DFT results

According to HSE06 on r²SCAN+rVV10 geometries, Ca-Hf co-doped h-BN-like GaN (8.33% Ca, 8.33% Hf of cation sites), constrained to be planar (0% biaxial strain relative to the wurtzite phase's (0001) plane, one Ga40Ca4Hf4N48 SQS cell) (remark: not checked against measurements) has an energy above the wurtzite film of 446.6 meV per formula unit.